First-principles data

[transition-state theory on ωB97M-V//r²SCAN+rVV10] silicon (100)-(2×1) with a single chlorine on each dimer atom, etch step (*Si)2(*SiCl)SiCl + HCl(g) → (*Si)2SiCl2 + *SiHCl (HCl breaking the Si-Si dimer bond), 1.18 nm² cell (remark: r2SCAN+rVV10 missed its lab check on barriers; a lower path may exist): log10 of the rate of crossing the barrier in s⁻¹ (from the gas at 1 Torr, per free site, 25 °C) = -26.4, log10 of the rate of crossing the barrier in s⁻¹ (from the gas at 1 Torr, per free site, 250 °C) = -14.0, log10 of the rate of crossing the barrier in s⁻¹ (from the gas at 1 Torr, per free site, 600 °C) = -7.2, log10 of the rate constant of crossing the barrier in s⁻¹ (from the adsorbed state, 25 °C) = -20.3
[transition-state theory on rev-vdW-DF2//r²SCAN+rVV10] α-quartz SiO2(10-10) with 7.6 vicinal silanols per nm², reaction O-H* + HfCl4 → O-HfCl3* + HCl (first ligand exchange), 1.31 nm² cell (remark: r2SCAN+rVV10 missed its lab check on barriers; a lower path may exist): log10 of the rate of crossing the barrier in s⁻¹ (from the gas at 1 Torr, per free site, 100 °C) = 2.6, log10 of the rate of crossing the barrier in s⁻¹ (from the gas at 1 Torr, per free site, 200 °C) = 2.4, log10 of the rate of crossing the barrier in s⁻¹ (from the gas at 1 Torr, per free site, 300 °C) = 2.3, log10 of the rate of crossing the barrier in s⁻¹ (from the gas at 1 Torr, per free site, 400 °C) = 2.2, log10 of the rate constant of crossing the barrier in s⁻¹ (from the adsorbed state, 100 °C) = 4.8, log10 of the rate constant of crossing the barrier in s⁻¹ (from the adsorbed state, 200 °C) = 6.7